Simulation summary

- Ga3Cu on an amorphous Al2O3 substrate: r2SCAN with HSE06 band edges (remark: a learned potential made the glass; doubtful) hole Schottky barrier 4.508 eV
- NbSc on an amorphous SiO2 substrate: r2SCAN with HSE06 band edges (remark: a learned potential made the glass; doubtful) hole Schottky barrier 5.84 eV
- crystalline Ti3Hf on amorphous ZrO2 with 4.5 O/nm² between them: r2SCAN with HSE06 band edges (remark: a learned potential made the glass; doubtful) hole Schottky barrier 4.278 eV
- IrW on an amorphous Al2O3 substrate: r2SCAN with HSE06 band edges (remark: a learned potential made the glass; doubtful) hole Schottky barrier 3.782 eV
- W3Os on amorphous HfO2: r2SCAN with HSE06 band edges (remark: a learned potential made the glass; doubtful) hole Schottky barrier 3.77 eV
- Pb3Cu on an amorphous ZrO2 substrate: r2SCAN with HSE06 band edges (remark: a learned potential made the glass; doubtful) hole Schottky barrier 3.678 eV
- BiTi on amorphous ZrO2: r2SCAN with HSE06 band edges (remark: a learned potential made the glass; doubtful) hole Schottky barrier 3.997 eV
- crystalline NbYC2 on an amorphous ZrO2 substrate, with 7 interfacial O atoms per nm²: r2SCAN with HSE06 band edges (remark: a learned potential made the glass; doubtful) hole Schottky barrier 4.088 eV
- amorphous Sc0.7Tm0.3O1.5/4H-SiC: r2SCAN with hybrid band edges (remark: a learned potential made the glass; 4f levels left out) valence band offset of 4H-SiC with respect to Sc0.7Tm0.3O1.5 2.378 eV
- largely disordered IrTi on an amorphous Al2O3 substrate, with 7 interfacial O atoms per nm²: r2SCAN with HSE06 band edges (remark: a learned potential made the glass; doubtful) hole Schottky barrier 3.82 eV
- Ta3Y on an amorphous ZrO2 substrate: r2SCAN with HSE06 band edges (remark: a learned potential made the glass; doubtful) hole Schottky barrier 4.309 eV
- crystalline CrPd on amorphous HfSiO4 with 4.5 O/nm² between them: r2SCAN with HSE06 band edges (remark: a learned potential made the glass; doubtful) hole Schottky barrier 3.415 eV